Computed values

SrCaO₂ [No. 129], 2 + 2 superlattice by rigid-ion Morse (force field) -> G_VRH 50.36 GPa, isotropic Young's modulus in the Voigt–Reuss–Hill (VRH) scheme 127.7 GPa, Poisson's ratio ν_H in the Hill approximation 0.268, polycrystalline P-wave velocity 6.059 km/s, speed of sound (shear waves, polycrystal) 3.411 km/s, θ_D from elastic constants 454.9 K
PtNiSe₄ [No. 12] by r2SCAN+D3(BJ) -> density ρ 8.155 g/cc, average nearest-neighbor distance ⟨d_NN⟩ 2.417 Å, lattice parameter a 11.85 Å, b-axis lattice constant 3.656 Å, lattice constant c 6.305 Å, angle β between the conventional lattice vectors a and c 121.8 °
MgCu3B [Pm-3m], on the lattice of MgNi3B by HSE06 -> computed energy gap 0.00 eV
TaAu₅ [No. 12] by HSE06 -> formation enthalpy 0.04 eV per atom